Simulation summary

formula; symmetry; theory; mean atomic volume [Å^3/atom]
ordered Ge₀.₈₇₅Si₀.₁₂₅; Amm2; DFT-PBE; 23
ordered AlTe₀.₅Se₀.₃₇₅S₀.₁₂₅; P3m1; r2SCAN+D3(BJ); 27